Simulation summary

We ran r2SCAN on a Ga atom (bonded to 4 O; 3.72 Å from the defect) at an O vacancy (charge +2; the missing O was bonded to 3 In; nearest metals In at 2.2 Å, In at 2.3 Å, In at 2.4 Å, Zn at 2.8 Å and Ga at 3.4 Å) in InGaZnO4 quenched into the amorphous state at 3 K ps⁻¹ (remark: such values missed their lab check; a learned potential made the glass; includes a lasting rearrangement of the glass) and found that its C_Q(⁷¹Ga) is -22.3 MHz and its EFG tensor asymmetry is 0.74.